At the PBEsol on HSE06 geometries level, Te on Si's site next to a vacancy of Si in diamond cubic Si (space group Fd-3m) (charge 0, spin 1, about C3v symmetry, nucleus: Si with 4 Si at 2.36 Å, 3.95 Å from the atom with the most spin, mean of 3 alike) (remark: the ground state is unsure; the isotropic part lacks core polarization) shows a Si-29 contact hyperfine constant of -8.86 MHz and an anisotropic part b of the silicon-29 hyperfine interaction (where A∥ = a + 2b) of -1.47 MHz.
According to r2SCAN on HSE06 geometries, P at the Si position adjacent to vanadium at the Si position in 4H-carborundum (space group P63mc, hexagonal) (4H polytype, charge 0, spin 1, on the quasi-cubic site of Si and the quasi-cubic site of Si, about C1 symmetry, nucleus: Si with 4 C at 1.85 to 1.90 Å, 3.04 Å from the atom with the most spin) (remark: the isotropic part lacks core polarization) has a Si-29 contact hyperfine constant of -18.7 MHz and an anisotropic part b of the silicon-29 hyperfine interaction (where A∥ = a + 2b) of -0.79 MHz.
According to r2SCAN on HSE06 geometries, Rh at an interstitial site in beta-trisilicon tetranitride (space group P63/m, hexagonal) (charge +2, spin 1/2, about Ci symmetry, nucleus: Si with 4 N at 1.72 to 1.80 Å, 3.45 Å from the atom with the most spin, mean of 2 alike) (remark: the isotropic part lacks core polarization) has a Si-29 contact hyperfine constant of 1.50 MHz and an anisotropic part b of the silicon-29 hyperfine interaction (where A∥ = a + 2b) of -0.33 MHz.
According to DD-PBE0 on HSE06 geometries, Si at the Al position adjacent to Zn at the Al position in alpha-aluminium oxide (charge +1, spin 1/2, about C1 symmetry, nucleus: Si with 6 O at 1.73 to 1.88 Å, part of the defect, 3.23 Å from the atom with the most spin) (remark: the isotropic part lacks core polarization) has a Si-29 contact hyperfine constant of 1.50 MHz and an anisotropic part b of the silicon-29 hyperfine interaction (where A∥ = a + 2b) of -0.18 MHz.
At the DD-PBE0 on HSE06 geometries level, N at the O position adjacent to Si at the Hf position in o-hafnium dioxide (space group Pca21, orthorhombic) (charge 0, spin 1/2, on the O site with 3 Hf at a mean 2.10 Å, about C1 symmetry, nucleus: Si with 4 O at 1.69 to 1.97 Å and 1 N at 1.83 Å, part of the defect, 1.83 Å from the atom with the most spin) (remark: this charge is never the stable one; the electron may be partly the host's own; the isotropic part lacks core polarization) shows a Si-29 contact hyperfine constant of 40.4 MHz and an anisotropic part b of the silicon-29 hyperfine interaction (where A∥ = a + 2b) of 0.82 MHz.
At the r2SCAN on HSE06 geometries level, Si on Al's site next to Ti on Al's site in wurtzite AlN (space group P63mc) (charge +1, spin 1/2, about C1 symmetry, nucleus: Si with 4 N at 1.75 to 1.78 Å, part of the defect, 3.19 Å from the atom with the most spin) (remark: the isotropic part lacks core polarization) shows a Si-29 contact hyperfine constant of -26.8 MHz and an anisotropic part b of the silicon-29 hyperfine interaction (where A∥ = a + 2b) of -1.43 MHz.
At the HSE06 level, Co at the Si position in sinoite (disilicon dinitride oxide) (charge -1, spin 2, about C1 symmetry, nucleus: Si with 1 O at 1.63 Å and 3 N at 1.68 to 1.74 Å, 2.96 Å from the atom with the most spin) (remark: the isotropic part lacks core polarization) shows a Si-29 contact hyperfine constant of -1.15 MHz and an anisotropic part b of the silicon-29 hyperfine interaction (where A∥ = a + 2b) of -0.44 MHz.
According to PBEsol on HSE06 geometries, Ga at the Si position adjacent to Ge at the Si position in low quartz (silicon dioxide) (charge 0, spin 1/2, about C1 symmetry, nucleus: Si with 4 O at 1.59 to 1.62 Å, 3.52 Å from the atom with the most spin) (remark: HSE06, which gave the structure, may spread the hole too far; the isotropic part lacks core polarization) has a Si-29 contact hyperfine constant of 3.60 MHz and an anisotropic part b of the silicon-29 hyperfine interaction (where A∥ = a + 2b) of -0.25 MHz.
At the r2SCAN on HSE06 geometries level, Sn at the Ge position adjacent to a Si vacancy defect in zincblende Si0.5Ge0.5 (space group F-43m, cubic) (an ordered alloy, charge +1, spin 1/2, about Cs symmetry, nucleus: Si with 3 Ge at 2.39 to 2.44 Å and 1 Sn at 2.68 Å, 5.86 Å from the atom with the most spin) (remark: sensitive to the k-mesh; the isotropic part lacks core polarization) shows a Si-29 contact hyperfine constant of -59.0 MHz and an anisotropic part b of the silicon-29 hyperfine interaction (where A∥ = a + 2b) of -8.77 MHz.